r2SCAN gives AlFe [Pm-3m] (in shear on (112) along [-1-11], other stresses relaxed) (remark: a lower, probably false magnetic state was set aside; run without spin, though a magnetic state lies lower at the highest stress; past the first instability in r2SCAN) a minimum eigenvalue of the acoustic tensor at 10.5% shear strain of 67.2 GPa, a minimum eigenvalue of the acoustic tensor at 14% shear strain of 62.0 GPa and a minimum eigenvalue of the acoustic tensor at 24.5% shear strain of 19.4 GPa.

r2SCAN gives SiO2 [P42/mnm] (rutile-type structure, in tension along [001], other stresses relaxed) (remark: past the first instability in r2SCAN) a smallest Christoffel matrix eigenvalue ρv² over all directions at 17.5% tensile strain of 79.4 GPa and a smallest Christoffel matrix eigenvalue ρv² over all directions at 20% tensile strain of 53.7 GPa.

r2SCAN gives VSi2 [P6222] (C40 structure, in tension along [2-1-10], other stresses relaxed) (remark: run without spin, though a magnetic state lies lower at the highest stress) a smallest Christoffel matrix eigenvalue ρv² over all directions at 15% tensile strain of 39.7 GPa.

r2SCAN predicts that Nb [Im-3m] (in shear on (110) along [1-10], other stresses relaxed) has a minimum eigenvalue of the acoustic tensor at 3.5% shear strain of 2.7 GPa.

r2SCAN predicts that HfN [Fm-3m] (in tension along [110], other stresses relaxed) (remark: past the first instability in r2SCAN) has a smallest Christoffel matrix eigenvalue ρv² over all directions at 20% tensile strain of 12.9 GPa and a smallest Christoffel matrix eigenvalue ρv² over all directions at 22.5% tensile strain of -2.4 GPa.

r2SCAN gives HfC [Fm-3m] (in shear on (111) along [11-2], other stresses relaxed) a minimum eigenvalue of the acoustic tensor at 14% shear strain of 119.6 GPa and a minimum eigenvalue of the acoustic tensor at 17.5% shear strain of 95.7 GPa.

r2SCAN gives CdSe [P63mc] (wurtzite structure, in tension along [10-10], other stresses relaxed) a smallest Christoffel matrix eigenvalue ρv² over all directions at 17.5% tensile strain of 2.9 GPa.

r2SCAN gives TiAl [P4/mmm] (L10 structure, in compression along [110], other stresses relaxed) a smallest eigenvalue ρv² of the acoustic tensor under 12% compressive strain of 0.4 GPa.